DFT results

[vdW-DF2] Zn2TiO4 (P4322), Sn substituting for Zn (6-fold site), 1 in 8: total magnetization of the cell = 0.001 μ_B, largest single-site spin moment (m_max) = 0.003 μ_B
[HSE06 hybrid DFT] AlMn2Si, (100) thin film, about 8 Å thick (on the ordered crystal's own axes) (remark: doubtful): electron work function = 4.33 eV
[r2SCAN meta-GGA] InRh2P (Pmmn, No. 59): volume per atom = 16.3 Å3/atom
[vdW-DF3-opt2] Ni3Sn4 (R-3m), neutral Sn vacancy (10-fold site), 28-atom cell: density of electronic states g(E) within roughly 0.4 eV on either side of the Fermi level = 0.463 states/eV per atom
[HSE06 hybrid DFT] Al5Cu3Co (I-4m2, No. 119), (100) facet, 4.0 Å film (remark: doubtful: it includes the strain energy of another functional's geometry): specific surface energy = 1.10 J/m²
[HSE06 hybrid DFT] PdLaMg2 (Cmcm, No. 63), (010) facet, 10.4 Å film: computed energy gap = 0.00 eV
[SevenNet-0 (machine-learned potential)] ordered Hf3Zr0.5Ti0.5N (Fm-3m, No. 225): E_form = -0.82 eV per atom
[HSE06 hybrid DFT] Sc4ZrRh5 (P4/mmm), (101) surface, 12.4 Å film: computed energy gap = 0.00 eV
[PET-OMat-S (machine-learned potential)] Sn3NiRu2Sc3 (P-62m, No. 189): E_form = -0.57 eV per atom
[rev-vdW-DF2] Ni3Ti-type Pd3Ti: density of electronic states g(E) within roughly 0.4 eV on either side of the Fermi level = 0.540 states/eV per atom
[SOGGA11] ordered In0.875Ga0.125P (Fmm2, No. 42), point defect P_In^{0} (site 2 of 3), 32-atom cell, from the pure elements: defect formation energy = 2.20 eV
[r²SCAN+SOC] Pd9TaMg2 (P4/mmm, No. 123), point defect V_Pd^{0} (site 2 of 4), 24-atom cell: density of electronic states g(E) within roughly 0.4 eV on either side of the Fermi level = 0.572 states/eV per atom
[r2SCAN meta-GGA] AlAg4Ti (Cmmm, No. 65): volume per atom = 16.5 Å3/atom
[DFT (PBEsol)] Mg2Sc2Ir4B (I4/mmm), (101) surface, 9.4 Å film: electron work function = 4.04 eV
[MACE-MPA-0 (machine-learned potential)] Cr3Ti3Si2 (R32, No. 155): E_form = -0.46 eV per atom
[OFR2] SnTe3 (P4/nmm, No. 129) (remark: doubtful: it includes the strain energy of another functional's geometry): E_form = -0.10 eV per atom